{"formula": "Ta substituting for Sc at the Σ5 (310)[001] symmetric tilt grain boundary in L12 Al3Sc", "case": "substituting for Sc 2.2 Å from the boundary plane, one solute atom per 1.06 nm²", "xc": "r2SCAN meta-GGA", "remark": "not checked against measurements", "segregation energy from a substitutional site in bulk Al3Sc (negative if bound) [eV]": -0.02}
{"formula": "substitutional Co on the Sc site at the Al3Sc(111)/Ti(0001) coincidence interface", "case": "in place of scandium at 1.3 Å from the interface, solute coverage of one atom per 0.87 nm², 1 surface cells matched to 4, twisted by 0°, titanium under -1.6% and -1.6% strain", "xc": "r2SCAN meta-GGA", "remark": "not checked against measurements; an idealized interface, with no sites tried inside the Ti", "segregation energy from a substitutional site in bulk Al3Sc (negative if bound) [eV]": -1.24}
{"formula": "Co substituting for Sc at the coincidence interface of Al3Sc(111) with two sheets of graphene", "case": "area per solute 0.87 nm², commensurate at 3:16 surface cells, twist angle of 30°, in-plane strains of 1.8% and 1.8% in the graphene", "xc": "RPBE+D4", "remark": "not checked against measurements; an idealized interface, with no sites tried inside the graphene", "segregation energy from a substitutional site in bulk Al3Sc (negative if bound) (most stable site) [eV]": -0.47}
{"formula": "Ru substituting for Al at the Al3Sc(111)/N-terminated WC-type TaN(0001) coincidence interface", "case": "one solute per 0.87 nm² of interface, lattice-matched at 1:4 surface cells with a 0° twist, mismatch strain of -1.6% and -1.6% taken up by TaN", "xc": "DFT (PBEsol)", "remark": "not checked against measurements; an idealized interface, with no sites tried inside the TaN", "segregation energy from a substitutional site in bulk Al3Sc (negative if bound) (most stable site) [eV]": -0.22}